ScInO₃ (scandium indium oxide) in No. 155 | SevenNet-l3i5 (machine-learned potential) | bulk modulus: 163 GPa
Na₂Ti₈CrO₁₉ (sodium titanium chromium oxide) in No. 12 | PBE+U | lattice constant a: 12.31 Å | lattice constant b: 3.780 Å | lattice constant c: 15.79 Å | β of the conventional cell: 104.0 °
Sn₃SeTe₂ in No. 164, (0001) in-plane biaxial strain of -2.25% | PET-OMAD-S (machine-learned potential) | lowest optical phonon at the zone centre (negative if imaginary): 24.19 cm⁻¹
ZrPbS (zirconium lead sulfide) in No. 129, at 0.5 gigapascals | PBEsol | change in volume: -0.535 %